Computed values

Calculations on the (110) face of ordered Cd0.75Zn0.25S [P-43m, no. 215] (S-terminated, with 2 Cd beneath, from the bulk band edges) with r²SCAN yield a CBM depth below vacuum of 4.5 eV.

With r²SCAN, we obtain for the (001) face of Ir2CaGe2 [I4/mmm, no. 139] (terminated by half a layer of Ca, with Ge beneath) an outward relaxation of surface Ca atoms relative to the slab center of -0.39 Å.

With r2SCAN with HSE06 band edges, we obtain for a vacancy on the O sublattice (VO) in AlScO3 perovskite [Pnma, no. 62] (8d site (0.19, 0.56, 0.69)) a N_unpaired (q = +2) of 0.00, a N_unpaired (q = +1) of 1, a N_unpaired (q = 0) of 0.00 and a N_unpaired (q = -1) of 1.

Calculations on the (10-12) surface of CaZrRuO6 [P-31c] (ending in O over O and O) with r²SCAN yield a work function φ of 6.1 eV.

Calculations on the (010) face of farringtonite-type MgCo2P2O8 (terminated by CoO (out of CoO2), with PO, O (out of CoO2) and O beneath, from the bulk band edges) with r2SCAN+U yield a VBM depth below vacuum of 4.9 eV.

Calculations on Se on O's site in YCuOSe [P4/nmm] (in the growth that favours it most) with r2SCAN with HSE06 band edges yield a formation energy in the 0 charge state with the Fermi level at the valence band maximum of 3.57 eV, a formation energy in the -1 charge state with the Fermi level at the valence band maximum of 6.13 eV and a formation energy in the -2 charge state with the Fermi level at the valence band maximum of 8.50 eV.

Calculations on substitutional F on the S site (FS) in ordered AgTe0.5S1.5 [Cc, no. 9] (site at 0.26 0.46 0.68, multiplicity 4, Wyckoff letter a) with HSE06 yield an ε(+/-) − Ev of 1.39 eV and an Ec − ε(+/-) of 0.88 eV.

With RPA+ on HSE06's orbitals, we obtain for vanadium interstitial migration in hexagonal BN (doubly positive, unpaired electrons: 3) (remark: this method missed its lab check) a barrier height for (0 0 1) in-plane migration of 1.43 eV.